{"compound": "bare Cu(111)", "system": "surface Cu atom (bonded to 9 Cu, and to Si of the adsorbate; level with the adsorbate-free surface's top heavy atom; Cu-Cu 2.50 to 2.59 Å, Cu-adsorbate Si 2.57 Å) beside reacted SiH3(NiPr2) (split into C6H16NSi (on Cu) and H (on Cu)), coverage 1.14 per nm²", "method": "r²SCAN ΔSCF on r²SCAN+rVV10 geometries", "remark": "its lab check passed, but had no case like this; other products may be lower", "core-level Cu 2p3/2 binding energy (from the Fermi level, calibrated to one measured line) [eV]": 932.74, "core-level Cu 2p3/2 binding-energy shift (relative to the substrate's own line) [eV]": -0.06, "initial-state part of the Cu 2p3/2 shift (relative to the substrate's own line) [eV]": -0.14, "final-state (screening) part of the Cu 2p3/2 shift (relative to the substrate's own line) [eV]": 0.08}